With r2SCAN, we obtain for a-Te$_{55}$Ge$_{27}$As$_{18}$ (remark: a learned potential made the glass) an ε$_s$ of 23.375.
Calculations on amorphous In58Ga19W12Zn11 oxide with r2SCAN (remark: a learned potential made the glass) yield an ε$_s$ of 16.010.
Calculations on amorphous Zr55Nb25Al20 oxide with r2SCAN (remark: a learned potential made the glass) yield an ε$_s$ of 20.280.
With r2SCAN, we obtain for a-SiO$_2$-B$_2$O$_3$-Al$_2$O$_3$ (molar ratio 55.1:24.6:20.3) (remark: a learned potential made the glass) an ε$_s$ of 4.287.
With r2SCAN, we obtain for amorphous Si30Al29Ge23B18 oxide (remark: a learned potential made the glass) an ε$_s$ of 5.050.
Calculations on amorphous TiO$_2$-doped HfO$_2$ (19 mol% TiO$_2$) with r2SCAN (remark: a learned potential made the glass) yield an ε$_s$ of 21.565.
Calculations on amorphous Al61Hf18Si14Zr7 oxide with r2SCAN (remark: a learned potential made the glass) yield an ε$_s$ of 11.853.
With r2SCAN, we obtain for a-HfO$_2$-ZrO$_2$-SiO$_2$ (29 mol% ZrO$_2$ and 16 mol% SiO$_2$, balance HfO$_2$) (remark: a learned potential made the glass) an ε$_s$ of 17.686.
With r2SCAN, we obtain for a-Se$_{51}$Si$_{26}$Ag$_{23}$ (remark: a learned potential made the glass) an ε$_s$ of 11.517.
Calculations on amorphous B67Al18Si15 oxide with r2SCAN (remark: a learned potential made the glass) yield an ε$_s$ of 4.360.
With r2SCAN, we obtain for amorphous Zn46Mg28Hf21In5 oxide (remark: a learned potential made the glass) an ε$_s$ of 13.805.
With r2SCAN, we obtain for a-Se$_{69}$Te$_{24}$In$_7$ (remark: a learned potential made the glass) an ε$_s$ of 17.392.